Compound & Symmetry & System & Theory & Result \\
\hline
orthorhombic Au₃Sb & No. 59 & - & r2SCAN & net spin moment 0.00 Bohr magnetons per atom \\
orthorhombic cesium strontium iodide & No. 63 & (130) facet & r2SCAN & IP 5.83 eV \\